Computed values

r²SCAN gives Ba2AlSi [Amm2] an a-axis lattice constant of 4.325 Å, a b of 5.055 Å, a c-axis lattice parameter of 12.77 Å, a density ρ of 3.922 g/cm^3 and a ⟨dNN⟩ of 3.041 Å.
r²SCAN predicts that GaAl2BN4 [I-4] (at 3 GPa) has an a-axis lattice constant of 4.213 Å, a c-axis lattice parameter of 8.349 Å, a density ρ of 4.269 g/cm^3, a ⟨dNN⟩ of 1.723 Å, a shortest bond length from N to its first coordination sphere of 1.620 Å and a longest N–X distance (X = first-shell neighbor) of 1.620 Å.
r²SCAN predicts that CrMoSi4C6 [P3m1] has an a-axis lattice constant of 3.098 Å, a c-axis lattice parameter of 15.79 Å, a density ρ of 4.204 g/cm^3 and a ⟨dNN⟩ of 1.901 Å.
r2SCAN+rVV10 gives Zr2PtS2Se4 [P3m1] an a-axis lattice constant of 3.708 Å, a c-axis lattice parameter of 17.50 Å, a density ρ of 6.036 g/cm^3 and a ⟨dNN⟩ of 2.579 Å.